Calculated properties

We ran r2SCAN ΔSCF on HSE06 geometries on an O atom (bonded to 3 Zn at 1.98 to 2.08 Å and 1 In at 2.15 Å; 2.9 Å from the defect's centre; 5.7 Å into the amorphous InGaZn4O7 from the interface) at an O vacancy (charge 0; 5.5 Å into the amorphous InGaZn4O7 from the interface) in a stack of amorphous HfO2 film on amorphous InGaZn4O7 (remark: atoms' shifts narrowly missed their lab check; one small model of the interface) and found that its core-level O 1s binding-energy shift (relative to the mean line inside the amorphous InGaZn4O7 without the defect) is -0.27 eV.
When an O atom (bonded to 2 In and 1 Ga; 2.74 Å from the defect) at an O vacancy with one H 3.5 Å away (charge -1; as H on metal; the missing O was bonded to 1 In, 1 Ga and 1 Zn; the metals nearest to the vacant site are Zn at 1.7 Å, In at 1.9 Å, In at 2.4 Å, Zn at 3.3 Å and In at 3.4 Å) in amorphous In-Ga-Zn oxide (In:Ga:Zn = 2:1:2) is calculated with r²SCAN (remark: such values missed their lab check; a learned potential made the glass; it may ionize in a larger cell; metals trap two of the electrons, and in HSE06 such forms are almost never as stable as charge +1), the quadrupole coupling C_Q of ¹⁷O is 5.11 MHz and the field-gradient asymmetry η is 0.55.